Calculations on Hf2NbC3 in P-3m1 with HSE06 yield a lowest optical phonon at the zone centre (negative if imaginary) of 120.2 cm⁻¹.
Calculations on ordered Cs0.5Rb0.5Te in Pmc2_1 ((001) plane strained biaxially by +2%, remaining dimensions unchanged) with PET-OMat-S+D3(BJ) (machine-learned potential) yield a lowest optical phonon at the zone centre (negative if imaginary) of 27.03 cm⁻¹.
Calculations on CoPdGe4 in R-3m (under biaxial strain of -1% in the (0001) plane) with PET-OMat-S (machine-learned potential) yield a lowest optical phonon at the zone centre (negative if imaginary) of 72.15 cm⁻¹.
Calculations on InAlO3 in R3m with PBEsol+D3(BJ) yield a lowest optical phonon at the zone centre (negative if imaginary) of 179.2 cm⁻¹.